Computed values

Si0.46875Ge0.53125/Si0.25Ge0.75 on Si0.25Ge0.75(001) was studied in HSE06 + SOC, where its electron barrier from the first layer into the second equals 0.228 eV, its hole barrier from the first layer into the second equals -0.140 eV, its calculated first layer's gap equals 0.836 eV and its calculated second layer's gap equals 0.925 eV. KAgO (110) (I4/mmm) on a MgF2 (101) (P4_2/mnm) substrate was studied in r²SCAN+rVV10, where its work of separation equals 0.650 J/m², its shortest distance across equals 2.16 Å and its interface dipole equals -2.88 eV. Within r²SCAN+rVV10, Pm-3m LaSn3(111) on Fm-3m Au(111) is found to have a work of separation of 1.93 J/m², a shortest distance across of 2.73 Å and a contact potential of -1.56 eV. Within DFT-r2SCAN, Ir2B (space group P6_3/mmc, hexagonal) is found to have a density of 18.48 g/cm³, an energy above competing phases of 47 meV/atom, a cohesive energy of 6.97 eV/atom and a states at Fermi level of 0.60 per eV per atom.